YPd3 [I4/mmm] / r2SCAN / absorption cross section per unit volume of a small sphere in water from 400 to 700 nm 11 μm²/μm³ / absorption cross section per unit volume of a small sphere in water from 700 to 1350 nm 5.0 μm²/μm³
RuMn2Nb3 [P4/mmm, #123] / r2SCAN / interband contribution to ε2 at 3 eV 27 / interband contribution to ε2 at 5 eV 20
CaScMg2Pd4 [R-3m] / r2SCAN / partial DOS of Ca 3d states at EF per eV and Ca atom 0.37 / partial DOS of Sc 3d states at EF per eV and Sc atom 0.67 / partial DOS of Pd 4d states at EF per eV and Pd atom 0.16
zincblende BePo / r2SCAN / average volume per atom 25.3 Å³ per atom
Ir9FeCr2 [P4/mmm, #123] / r2SCAN / mean Bader atomic volume of chromium 8.7 Å³ / mean Bader atomic volume of iron 9.1 Å³ / mean Bader atomic volume of iridium 15.4 Å³
Co2Mg [P63/mmc, #194] / HSE06 / calculated energy band gap 0.00 eV
Rh3PdB2 [Pm] / r2SCAN / plasma frequency 3.98 eV / root-mean-square Fermi velocity 3.14 ×10⁵ m/s / figure of merit ρ0λ 11.6 ×10⁻¹⁶ Ω m² / lowest free-carrier plasma energy 3.47 eV / largest principal plasma frequency 4.78 eV / ρ0λ along the best axis 9.20 ×10⁻¹⁶ Ω m²
MnAl2Sb2P6O24 [R-3, #148] / HSE06 / calculated energy band gap 5.30 eV
Ga5NbTi6 [Immm, #71] / r2SCAN / ΔHf -0.45 eV atom⁻¹
Au5Ge2Sb2 [C2/m, #12], 121Sb Mössbauer spectroscopy / r2SCAN / δIS (Sb, rel. to InSb) -1.81 mm/s / e²qQ for Sb -3.82 mm/s / electric field gradient (EFG) Vzz at antimony nuclei 8.71 ×10²¹ V/m² / Sb-site field-gradient asymmetry parameter 0.48
Cu3Si [I4/mmm, #139] / r2SCAN / C11 219 GPa / C12 137 GPa / C13 134 GPa / C33 230 GPa / C44 87.2 GPa / C66 89.9 GPa
ThLaN2I [P21/m, #11] / r²SCAN+rVV10 / conduction-band effective mass 0.86 m_e
PtCa4 [Cmce, #64] / r²SCAN+rVV10 / partial DOS of Ca 3d states at EF per eV and Ca atom 0.44 / partial DOS of Pt 5d states at EF per eV and Pt atom 0.038
FeSc3B7 [Cmcm, #63] / r2SCAN / B–B nearest-neighbor distance 1.71 Å / nearest-neighbour bond length d(Fe–B) 2.18 Å / nearest-neighbour bond length d(Sc–B) 2.47 Å
AlIrRuCr [F-43m, #216] / r2SCAN / SOC-corrected cohesive energy 5.48 eV atom⁻¹
NbTaAg6Te8 [P-4m2, #115] / r²SCAN+rVV10 shifted to the HSE06 gap / long-wavelength index of refraction 2.80 / ε_inf 7.85 / refractive index at a wavelength of 589 nm 3.37 / birefringence Δn at long wavelengths 0.001 / birefringence at 589 nm 0.008 / absorption threshold for vertical transitions at α = 1 μm⁻¹ 2.23 eV